Computed values

Formula, Case, Theory, Remark, Initial-state contribution to the O 1s binding energy shift from the average over O atoms in the defect-free film [eV], Initial-state chemical shift of the O 1s XPS binding energy from the same atom's defect-free value [eV]
amorphous InGaZnO4 of low density (5.24 g/cm³), "O atom (bonded to 1 In and 2 Ga; to 1 In, 1 Ga and 1 Zn without the defect; 2.55 Å from the defect) at an O vacancy holding one H (charge -1; as H on metal; the missing O was bonded to 1 In, 1 Ga and 1 Zn; nearest metals Zn at 1.5 Å, Ga at 1.9 Å, In at 2.2 Å, Zn at 2.7 Å and In at 3.1 Å)", r2SCAN, "not checked against measurements; a learned potential made the glass; metals trap two of the electrons, and in HSE06 such forms are almost never as stable as charge +1; without the cell's charged background, about 0.2 eV higher per unit of positive charge; with the core hole its sign may differ", -0.10, -0.40